DFT results

r2SCAN meta-GGA run on underdense amorphous InGaZnO4 of density 5.53 g/cm³, Zn atom (bonded to 4 O; 1.99 Å from the defect) at an O vacancy (charge +2; the missing O was bonded to 2 In, 1 Ga and 1 Zn; nearest metals Ga at 2.0 Å, Zn at 2.0 Å, In at 2.2 Å, In at 2.7 Å and In at 2.8 Å) (remark: such values missed their lab check; a learned potential made the glass) finished: ⁶⁷Zn NMR quadrupolar coupling parameter C_Q = 22.2 MHz, η (EFG) = 0.86
LAK on r2SCAN geometries run on amorphous In-Ga-Zn-O (In:Ga:Zn = 1:1:4), Zn atom (bonded to 3 O; to 4 O without the defect; 3.81 Å from the defect) at an O vacancy holding one H (charge +1; as H on metal; the missing O was bonded to 1 In and 2 Zn; nearest metals Zn at 1.8 Å, In at 2.0 Å, Zn at 3.0 Å, Zn at 3.1 Å and Ga at 3.1 Å) (remark: such values missed their lab check; a learned potential made the glass) finished: ⁶⁷Zn NMR quadrupolar coupling parameter C_Q = 54.6 MHz
LAK on r2SCAN geometries run on amorphous In-Ga-Zn-O (In:Ga:Zn = 1:1:2), Zn atom (bonded to 4 O at 1.96 to 2.06 Å), pristine, quenched model 3 (remark: such values missed their lab check; a learned potential made the glass) finished: ⁶⁷Zn NMR quadrupolar coupling parameter C_Q = 12.1 MHz
LAK on r2SCAN geometries run on amorphous In-Zn oxide (In:Zn = 1:5), Zn atom (bonded to 5 O; to 4 O without the defect; 3.49 Å from the defect) at an O vacancy holding two H (charge +2; as one H on metal and a hydroxyl; the missing O was bonded to 3 In; nearest metals In at 2.1 Å, In at 2.2 Å, In at 2.9 Å, Zn at 3.5 Å and In at 3.6 Å) (remark: such values missed their lab check; a learned potential made the glass) finished: ⁶⁷Zn NMR quadrupolar coupling parameter C_Q = 27.9 MHz
r2SCAN meta-GGA run on amorphous GaZnO_x (Ga/Zn = 1/5), Zn atom (bonded to 4 O at 1.94 to 2.08 Å), pristine, quenched model 1 (remark: such values missed their lab check; a learned potential made the glass) finished: ⁶⁷Zn NMR quadrupolar coupling parameter C_Q = 12.7 MHz, η (EFG) = 0.56
LAK on r2SCAN geometries run on amorphous GaZnO_x (Ga/Zn = 2/1), Zn atom (bonded to 4 O at 1.81 to 2.16 Å), pristine, quenched model 2 (remark: such values missed their lab check; a learned potential made the glass) finished: ⁶⁷Zn NMR quadrupolar coupling parameter C_Q = -41.9 MHz
r2SCAN meta-GGA run on amorphous In-Ga-Zn-O (In:Ga:Zn = 3:1:2), Zn atom (bonded to 4 O at 1.94 to 2.01 Å), pristine, quenched model 2 (remark: such values missed their lab check; a learned potential made the glass) finished: ⁶⁷Zn NMR quadrupolar coupling parameter C_Q = 13.8 MHz, η (EFG) = 0.86
r2SCAN with semicore states run on amorphous In-Ga-Zn-O (In:Ga:Zn = 1:3:6), Zn atom (bonded to 4 O at 1.91 to 1.99 Å), pristine, quenched model 2 (remark: such values missed their lab check; a learned potential made the glass) finished: ⁶⁷Zn NMR quadrupolar coupling parameter C_Q = -13.8 MHz
HSE06 on r2SCAN geometries run on amorphous GaZnO_x (Ga/Zn = 1/2), Zn atom (bonded to 4 O; 3.96 Å from the defect) at an O vacancy holding two H (charge 0; as two H on metals; the missing O was bonded to 2 Ga and 1 Zn; nearest metals Ga at 1.8 Å, Zn at 2.0 Å, Zn at 2.5 Å, Zn at 2.6 Å and Zn at 3.5 Å) (remark: such values missed their lab check; a learned potential made the glass; includes a lasting rearrangement of the glass) finished: ⁶⁷Zn NMR quadrupolar coupling parameter C_Q = 30.6 MHz
r2SCAN meta-GGA run on amorphous In-Ga-Zn-O (In:Ga:Zn = 5:1:6), Zn atom (bonded to 4 O; 3.44 Å from the defect) at an O vacancy (charge +2; the missing O was bonded to 2 In and 1 Ga; nearest metals In at 2.2 Å, Ga at 2.5 Å, Zn at 3.2 Å, Zn at 3.3 Å and In at 3.3 Å) (remark: such values missed their lab check; a learned potential made the glass; includes a lasting rearrangement of the glass) finished: ⁶⁷Zn NMR quadrupolar coupling parameter C_Q = -20.0 MHz, η (EFG) = 0.33
LAK on r2SCAN geometries run on amorphous In-Ga-Zn oxide (In:Ga:Zn = 4:2:3), Zn atom (bonded to 4 O; 3.03 Å from the defect) at an O vacancy holding one H (charge +1; as H on metal; the missing O was bonded to 1 In, 1 Ga and 1 Zn; nearest metals Ga at 1.9 Å, Zn at 2.3 Å, In at 2.6 Å, Zn at 3.0 Å and In at 3.5 Å) (remark: such values missed their lab check; a learned potential made the glass) finished: ⁶⁷Zn NMR quadrupolar coupling parameter C_Q = 52.3 MHz
r2SCAN with semicore states run on amorphous In-Ga-Zn-O (In:Ga:Zn = 1:3:2), Zn atom (bonded to 4 O at 1.94 to 2.11 Å), pristine, quenched model 2 (remark: such values missed their lab check; a learned potential made the glass) finished: ⁶⁷Zn NMR quadrupolar coupling parameter C_Q = 24.0 MHz
r2SCAN meta-GGA run on amorphous In-Ga-Zn-O (In:Ga:Zn = 2:1:2), Zn atom (bonded to 4 O at 1.95 to 1.99 Å), pristine, quenched model 1 (remark: such values missed their lab check; a learned potential made the glass) finished: ⁶⁷Zn NMR quadrupolar coupling parameter C_Q = -10.2 MHz, η (EFG) = 0.80
r2SCAN meta-GGA run on amorphous In-Ga-Zn oxide (In:Ga:Zn = 1:2:1), Zn atom (bonded to 5 O; 3.71 Å from the defect) at interstitial H (charge -1; as a hydroxyl; nearest metals In at 2.5 Å, In at 2.6 Å, In at 2.6 Å, Ga at 2.9 Å and In at 3.0 Å) (remark: such values missed their lab check; a learned potential made the glass; it may ionize in a larger cell; metals trap two of the electrons, and in HSE06 such forms are almost never as stable as charge +1; includes a lasting rearrangement of the glass) finished: ⁶⁷Zn NMR quadrupolar coupling parameter C_Q = -12.6 MHz, η (EFG) = 0.86
HSE06 on r2SCAN geometries run on amorphous InZnO_x (In/Zn = 1/1), Zn atom (bonded to 4 O at 1.91 to 2.06 Å), pristine, quenched model 2 (remark: such values missed their lab check; a learned potential made the glass) finished: ⁶⁷Zn NMR quadrupolar coupling parameter C_Q = -13.2 MHz
r2SCAN with semicore states run on amorphous In-Ga-Zn-O (In:Ga:Zn = 2:1:1), Zn atom (bonded to 5 O at 1.98 to 2.26 Å), pristine, quenched model 4 (remark: such values missed their lab check; a learned potential made the glass) finished: ⁶⁷Zn NMR quadrupolar coupling parameter C_Q = -14.1 MHz